Simulation summary

At the r2SCAN meta-GGA level, Al3 La1 O7 Sr1 (Cmm2) shows a La quadrupolar coupling magnitude of 99.7 MHz and a highest pure quadrupole resonance frequency of lanthanum of 21.2 MHz. At the r2SCAN meta-GGA level, Bi1 Cu1 O1 S1 (C2221) shows a S quadrupolar coupling magnitude of 8.74 MHz and a highest pure quadrupole resonance frequency of sulfur of 4.69 MHz. At the r2SCAN meta-GGA level, Al1 Ga1 Mo1 (P-1) shows a Ga quadrupolar coupling magnitude of 24.7 MHz, a highest pure quadrupole resonance frequency of gallium of 13.9 MHz, a main component Vzz of the EFG tensor at Al of -2.78 ×10²¹ V/m², a quadrupole asymmetry parameter for aluminum of 0.44, an Al quadrupolar coupling magnitude of 9.86 MHz and a highest pure quadrupole resonance frequency of aluminum of 2.85 MHz. According to r2SCAN meta-GGA, CaPdGa (P-62m) has a Ga quadrupolar coupling magnitude of 10.7 MHz and a highest pure quadrupole resonance frequency of gallium of 6.11 MHz. At the r2SCAN meta-GGA level, Nb2MnPt3 (Cmmm) shows a Mn quadrupolar coupling magnitude of 2.24 MHz and a highest pure quadrupole resonance frequency of manganese of 0.667 MHz. At the r2SCAN meta-GGA level, Al1 Cr1 Ru2 (P4/mmm) shows a Cr quadrupolar coupling magnitude of 11.7 MHz, a highest pure quadrupole resonance frequency of chromium of 5.85 MHz, a main component Vzz of the EFG tensor at Al of 0.33 ×10²¹ V/m², a quadrupole asymmetry parameter for aluminum of 0.00, an Al quadrupolar coupling magnitude of 1.16 MHz and a highest pure quadrupole resonance frequency of aluminum of 0.347 MHz. At the r2SCAN+rVV10 level, Y2CBr2 (R-3m) shows a Br quadrupolar coupling magnitude of 32.9 MHz and a highest pure quadrupole resonance frequency of bromine of 16.5 MHz. At the r2SCAN+rVV10 level, KBr·H2O (Pmma) shows an O quadrupolar coupling magnitude of 8.80 MHz, a highest pure quadrupole resonance frequency of oxygen of 2.40 MHz, a main component Vzz of the EFG tensor at H of 3.80 ×10²¹ V/m², a quadrupole asymmetry parameter for hydrogen of 0.12, a H quadrupolar coupling magnitude of 0.263 MHz and a highest pure quadrupole resonance frequency of hydrogen of 0.205 MHz. According to r2SCAN meta-GGA, CaBO2(OH) (P21) has a H quadrupolar coupling magnitude of 0.252 MHz, a highest pure quadrupole resonance frequency of hydrogen of 0.196 MHz, a main component Vzz of the EFG tensor at B of 2.64 ×10²¹ V/m², a quadrupole asymmetry parameter for boron of 0.44, a B quadrupolar coupling magnitude of 2.59 MHz and a highest pure quadrupole resonance frequency of boron of 1.34 MHz. According to r2SCAN meta-GGA, Al1 Mg1 Sc2 (P4/mmm) has a Mg quadrupolar coupling magnitude of 3.45 MHz, a highest pure quadrupole resonance frequency of magnesium of 1.04 MHz, a main component Vzz of the EFG tensor at Al of -2.10 ×10²¹ V/m², a quadrupole asymmetry parameter for aluminum of 0.00, an Al quadrupolar coupling magnitude of 7.46 MHz and a highest pure quadrupole resonance frequency of aluminum of 2.24 MHz. According to r2SCAN meta-GGA, In1 Ti2 V1 (P4/mmm) has a V quadrupolar coupling magnitude of 6.03 MHz, a highest pure quadrupole resonance frequency of vanadium of 1.29 MHz, a main component Vzz of the EFG tensor at In of -7.52 ×10²¹ V/m², a quadrupole asymmetry parameter for indium of 0.00, an In quadrupolar coupling magnitude of 140 MHz and a highest pure quadrupole resonance frequency of indium of 23.4 MHz. At the r2SCAN meta-GGA level, Ge1 Na4 S4 (P-421c) shows a Ge quadrupolar coupling magnitude of 4.96 MHz, a highest pure quadrupole resonance frequency of germanium of 0.827 MHz, a main component Vzz of the EFG tensor at S of 14.9 ×10²¹ V/m², a quadrupole asymmetry parameter for sulfur of 0.15, a S quadrupolar coupling magnitude of 25.1 MHz and a highest pure quadrupole resonance frequency of sulfur of 12.6 MHz. At the r2SCAN meta-GGA level, Al2 As2 O9 Rb2 (P-1) shows an Al quadrupolar coupling magnitude of 8.64 MHz, a highest pure quadrupole resonance frequency of aluminum of 2.59 MHz, a main component Vzz of the EFG tensor at As of -10.6 ×10²¹ V/m², a quadrupole asymmetry parameter for arsenic of 0.10, an As quadrupolar coupling magnitude of 80.1 MHz and a highest pure quadrupole resonance frequency of arsenic of 40.1 MHz. At the r2SCAN meta-GGA level, Ba2 In1 O6 Ru1 (Fm-3m) shows an In quadrupolar coupling magnitude of 0.285 MHz, a highest pure quadrupole resonance frequency of indium of 0.048 MHz, a main component Vzz of the EFG tensor at Ru of -0.011 ×10²¹ V/m², a quadrupole asymmetry parameter for ruthenium of 0.00, a Ru quadrupolar coupling magnitude of 0.125 MHz and a highest pure quadrupole resonance frequency of ruthenium of 0.038 MHz. According to r2SCAN meta-GGA, Sb4 Ta1 V1 (Cm) has a V quadrupolar coupling magnitude of 4.78 MHz and a highest pure quadrupole resonance frequency of vanadium of 1.01 MHz. At the r2SCAN meta-GGA level, Co1 N1 Zr2 (Cmcm) shows a N quadrupolar coupling magnitude of 0.914 MHz and a highest pure quadrupole resonance frequency of nitrogen of 0.694 MHz.